HSE03+SOC run on SiTe (space group P-3m1), sheet, 1 layer (remark: doubtful) finished: theoretical lowest direct band-gap energy E_dir = 0.287 eV